Q: What does rev-vdW-DF2 give for the reaction BH2OC(CF3)(CHC(CF3)(O))* → hfac* + BH2* on Rh(111) (hfac: hexafluoroacetylacetonate) (remark: the barrier may be far too high, as the path may not begin at the reactant's lowest pose)?
A: The TS B···O distance (bond cleavage) is 1.93 Å, the imaginary frequency of the transition state (magnitude, rigid slab) is 284 cm⁻¹, the net charge on the adsorbate at the saddle point (Bader partitioning) is -0.91 e and the E_ZPE(TS) − E_ZPE(IS) is -0.01 eV.